ωB97X-D3(BJ) run on gaseous Se(NMe2)2⁺, doublet, cation of: bis(dimethylamido)selenium finished: shortest center-to-ligand Se-N distance = 1.743 Å, longest Se–N distance from the central atom to a ligand = 1.813 Å, angle subtended at Se by two N atoms = 105 deg